According to scalar-relativistic ωB97M-V, an isolated neutral Co–Se atom pair (lowest electronic state found, classical scattering, repulsive part of the potential, vs. center-of-mass energy) (remark: not checked against measurements) has an elastic momentum-transfer cross section Qm at 100 eV of 3.63 Å², an elastic momentum-transfer cross section Qm at 300 eV of 2.32 Å², an elastic momentum-transfer cross section Qm at 1000 eV of 1.26 Å² and an elastic momentum-transfer cross section Qm at 3000 eV of 0.633 Å².

At the scalar-relativistic PBE0 level, an isolated neutral B–C atom pair (lowest electronic state found, classical scattering, repulsive part of the potential, vs. center-of-mass energy) (remark: not checked against measurements) shows an elastic momentum-transfer cross section Qm at 100 eV of 1.05 Å², an elastic momentum-transfer cross section Qm at 300 eV of 0.449 Å², an elastic momentum-transfer cross section Qm at 1000 eV of 0.156 Å² and an elastic momentum-transfer cross section Qm at 3000 eV of 0.0469 Å².

According to scalar-relativistic ωB97M-V, an isolated neutral Co–La atom pair (lowest electronic state found, classical scattering, repulsive part of the potential, vs. center-of-mass energy) (remark: not checked against measurements) has an elastic momentum-transfer cross section Qm at 100 eV of 3.97 Å², an elastic momentum-transfer cross section Qm at 300 eV of 2.65 Å², an elastic momentum-transfer cross section Qm at 1000 eV of 1.53 Å² and an elastic momentum-transfer cross section Qm at 3000 eV of 0.817 Å².

According to scalar-relativistic LDA, an isolated pair of neutral Li and Te atoms (lowest electronic state found, classical scattering by the repulsive part of the potential, by centre-of-mass energy) (remark: not checked against measurements) has an elastic momentum-transfer cross section Qm at 100 eV of 2.24 Å², an elastic momentum-transfer cross section Qm at 300 eV of 1.19 Å², an elastic momentum-transfer cross section Qm at 1000 eV of 0.499 Å² and an elastic momentum-transfer cross section Qm at 3000 eV of 0.199 Å².